## α-quartz SiO2 in P3221, vacancy of Si next to interstitial H, net spin 2 μB at charge +1 and 1 μB at charge 0
r2SCAN results
generalised configuration coordinate offset ΔQ between the +1 and 0 charge states: 8.06 amu^½ Å
largest atomic displacement between the +1 and 0 charge states: 1.15 Å

## diamond (carbon), Be substitutional complexed with a monovacancy, charge -2, spin 1, about C3v symmetry, nucleus: C with 4 C at 1.54 to 1.56 Å, 2.47 Å from the atom with the most spin, mean of 3 alike
r2SCAN on HSE06 geometries results
remark: in a test radical the isotropic part was over 25% off the all-electron value
¹³C Fermi contact term a: 13.2 MHz
anisotropic ¹³C HFC A$_{aniso}$ (A∥ = A$_{iso}$ + 2A_aniso): 1.76 MHz

## rutile titania in P4$_{2}$/mnm, Pt-on-Ti substitution, total magnetic moment 1 μB for q = -1 and 0 μB for q = -2
DD-r2SCAN results
remark: the spin is unsure; depends on the cell's size; such values missed their lab check
vertical photoionization energy for electron emission from charge state -2: 0.76 eV

## Ni in Fm-3m, interstitial P, ferromagnetic, most stable site, P next to 6 Ni, P taken from P2 gas
r2SCAN on rescaled RPBE geometries results
remark: not checked against measurements; this functional tends to overestimate metals' moments
E$_{sol}$ (no ZPE): 0.84 eV
ZPE-corrected solution energy (ZPE from RPBE): 0.89 eV

## rutile stannic oxide, Ni-on-Sn substitution, total magnetic moment 1 μB for q = +1 and 0 μB for q = 0
HISS results
remark: such values missed their lab check
vertical emission energy for radiative electron capture at charge state +1: 1.81 eV
vertical photoionization energy for hole emission from charge state +1: 2.24 eV

## HCOOH* → HCOO* + H* on Ir(111) already carrying 7.8 × 10¹⁴ Cl adatoms/cm², A = 1.03 nm²
rev-vdW-DF2 results
remark: this method missed its lab check on clean surfaces' barriers; the search may have missed a lower arrangement of the layer; it binds differently on the clean surface
change in transition-state energy from the clean surface, with both energies relative to the gas: 1.07 eV

## amorphous indium gallium zinc oxide with an atomic ratio of In:Ga:Zn = 1:3:6, Ga atom (neighbours O at 1.82, 1.83 and 1.90 Å; H at 1.70 Å; nearest metal Zn at 3.08 Å; 1.7 Å from the defect) at an O vacancy holding one H (charge +1; as H on metal; the missing O was bonded to 1 Ga and 2 Zn; nearest metals Zn at 1.8 Å, Ga at 1.8 Å, Ga at 2.8 Å, Zn at 2.9 Å and Zn at 3.4 Å)
HSE06 on r2SCAN geometries results
remark: such values missed their lab check; a learned potential made the glass
⁷¹Ga C_Q: -19.0 MHz
quadrupole asymmetry parameter η: 0.78

## ordered ZnSe$_{0.25}$S$_{0.75}$ in P-43m, C-on-S substitution, atomically ordered alloy
HSE06 results
remark: the host's gap may be too narrow
(0/-) CTL above the VBM: 0.95 eV
(0/-) CTL below the CBM: 2.08 eV
(-/2-) CTL above the VBM: 1.83 eV
(-/2-) CTL below the CBM: 1.21 eV

## S-substituted 4H-SiC (P63mc, 6.25% of C atoms replaced, dopant density 3.0×10²¹ cm⁻³), neutral dopant in a periodic supercell, hexagonal site with 4 Si neighbors, undoped r2SCAN lattice parameters, 3m site symmetry, without SOC
HSE06 on r2SCAN geometries results
remark: not checked against measurements; the structure may be peculiar to so small a cell; another form is close in energy, and other methods may prefer it
doping-induced valence band edge shift (aligned at the host cores): -0.090 eV
Bloch character retained by the valence band edge: 95 %
proportion of the VBM wavefunction residing on S: 14 %

## amorphous indium gallium zinc oxide with an atomic ratio of In:Ga:Zn = 2:3:1, Ga atom (bonded to 5 O; to 4 O without the defect; 3.71 Å from the defect) at an O vacancy (charge +2; the missing O was bonded to 2 In, 1 Ga and 1 Zn; nearest metals In at 2.3 Å, Zn at 2.3 Å, In at 2.9 Å, Ga at 2.9 Å and Ga at 3.4 Å)
LAK on r2SCAN geometries results
remark: such values missed their lab check; a learned potential made the glass
⁷¹Ga C_Q: 8.5 MHz

## Ta (tantalum metal) in Im-3m, N$_\text{i}$ migration
PBEsol on rescaled r2SCAN geometries results
remark: the same calculation in r2SCAN missed its lab check on diffusivities
classical energy barrier to three-dimensional migration (no ZPE): 1.51 eV
3D diffusion barrier with r2SCAN zero-point correction: 1.48 eV

## H loss from adsorbed AlH(CH$_{3}$)$_{2}$ to give Al(CH$_{3}$)$_{2}$* and H* on Al/Rh-terminated RhAl(110) with 15.8 atoms/nm² of predeposited Al, A = 1.01 nm²
r2SCAN+rVV10//rev-vdW-DF2 results
remark: this method puts whole depositions too far uphill; the surface itself rearranges
reaction energy for separately adsorbed reactants and products: 0.28 eV